DFT results

Calculations on silanol-terminated alpha-quartz SiO2 (0001) surface (9.7 geminal OH/nm²) after a HF uptake of 4.2 molecules/nm² (surface unit cell of 1.44 nm²) with r2SCAN+rVV10 (remark: a rebuilt layer, which a real surface needn't reach; from a provisional projection) yield a mean F-Si ICOHP (added F bonded to 1 Si) of -8.88 eV and a mean F-Si bond order ICOBI (added F bonded to 1 Si) of 0.65.
With DFT-r2SCAN, we obtain for the perfect a-type screw dislocation in the basal plane of GaN (gallium nitride) [No. 186] (Burgers vector 1/3⟨11-20⟩, line along ⟨11-20⟩, core structure: glide set, reconstructed with a double period, dipole array with cores 16 Å apart) (remark: this method missed its lab check) a core energy above that of the lowest structure in r2SCAN of 0.229 eV/Å.
Calculations on O_i defect in amorphous In-Zn oxide, cation ratio In:Zn = 2:1 (site optimized at q = 0 to a peroxide unit, with In neighbors 2.17 and 2.18 Å from one O and 2.14 and 2.26 Å from the other) with DFT-r2SCAN (remark: a learned potential made the glass; not checked against measurements, and a related check on crystals missed; the RPA puts such levels lower in energy; one site in one model) yield a transition level below conduction band (0/-2) of 0.45 eV.
Calculations on gaseous SnMeCl3 (name: trichloro(methyl)tin) with ωB97X-D3(BJ) yield a Sn-C distance of 2.102 Å, a Sn-Cl distance (center to ligand) of 2.297 Å, a C-Sn-Cl angle of 112 degrees and a Cl-Sn-Cl angle of 107 degrees.
With r2SCAN ΔSCF on r2SCAN+rVV10 geometries, we obtain for a surface Al atom (bonded to F and 3 O; 1.6 Å below the adsorbate-free surface's top heavy atom) beside intact adsorbed AlMe2Cl on amorphous Al2O3 with a surface fluorine density of 7.2 nm⁻² (adsorption density 0.90 nm⁻²) (remark: its lab check passed, but had no case like this; one small patch, and a learned potential made the glass; the surface is metastable, as it has a lower form; a bond of the surface opens) a core-level Al 2p3/2 binding-energy shift (relative to the substrate's own line) of -0.13 eV, an initial-state part of the Al 2p3/2 shift (relative to the substrate's own line) of -0.53 eV and a final-state (screening) part of the Al 2p3/2 shift (relative to the substrate's own line) of 0.40 eV.
Calculations on a C atom (bonded to O and 2 C, and to Rh of the surface; C-O 1.40 Å, C-C 1.44 to 1.51 Å, C-surface Rh 2.08 Å) of intact adsorbed hexafluoroacetylacetone (enol) on bare Rh(111) slab (adsorption density 1.01 nm⁻²) with RPBE ΔSCF on r2SCAN+rVV10 geometries (remark: its lab check passed, but had no case like this) yield a core-level C 1s binding energy (from the Fermi level, calibrated to one measured line) of 285.91 eV.
With r2SCAN+rVV10 with HSE06 band edges, we obtain for interstitial P in zinc-blende GaSb [F-43m] (in the growth that favours it most, with chemical potentials relative to the elements of -0.61 eV for P) (remark: an unsure finite-size correction; a lower state may be missing; not checked against measurements) a formation energy with Fermi level at valence band top (charge +1) of 2.81 eV, a formation energy with Fermi level at valence band top (charge -1) of 3.71 eV, a formation energy with Fermi level at valence band top (charge -2) of 4.93 eV and a formation energy with Fermi level at valence band top (charge -3) of 5.77 eV.
Calculations on an O atom (neighbours Ga at 1.76 Å (which has 4 O), Ga at 1.84 Å (4 O), Ga at 2.31 Å (5 O); 2.77 Å from the defect) at an O vacancy (charge +2; the missing O was bonded to 3 Ga; nearest metals Ga at 2.1 Å, Ga at 2.4 Å, Ga at 3.0 Å, Ga at 3.2 Å and Ga at 3.5 Å) in amorphous Ga2O3 (1 eV broadening, energy scale calibrated to ZnO's measured peak) with LAK with a full core hole on r2SCAN geometries (remark: such values missed their lab check; a learned potential made the glass; the structure isn't a minimum in HSE06; includes a lasting rearrangement of the glass) yield an onset of the O K-edge absorption (where the cross-section reaches 0.25 Mb) of 532.08 eV, a centroid of the O K-edge absorption (over 528 to 548 eV) of 538.92 eV, a peak energy of the O K-edge absorption (1st of 3 peaks) of 533.5 eV, a peak energy of the O K-edge absorption (2nd of 3 peaks) of 538.0 eV and a peak energy of the O K-edge absorption (3rd of 3 peaks) of 539.7 eV.
With ωB97X-D3(BJ), we obtain for gaseous Mo(NtBu)H2⁺ (doublet, cation of: (tert-butylimido)dihydridomolybdenum) a zero-point energy of 3.833 eV.
With r2SCAN-D4//ωB97X-D3(BJ), we obtain for the NH2 + H⁻ channel of DEA to gaseous NH3 (remark: not checked against measurements) a thermochemical threshold energy at 0 K of 3.68 eV.
Calculations on O vacancy in the vicinity of the a-InGaZn4O7/a-Al2O3 interface (6.4 Å into the amorphous InGaZn4O7 from interface 1, total charge +2, reaction: H in the O vacancy + H on a nearby anion → the vacancy + H2) with HSE06 + transition-state theory with a kT/h prefactor (remark: one path at one site in one model; not checked against measurements) yield a log10 of the zero-point-corrected forward rate per second (at 125 °C) of -1.3 and a log10 of the zero-point-corrected forward rate per second (at 400 °C) of 4.7.
With CCSD(T)//ωB97X-D3(BJ), we obtain for gaseous CrO2Cl2 (name: dichlorodioxochromium) (remark: not checked against measurements; spin-contaminated) a vertical ionization energy of 12.32 eV.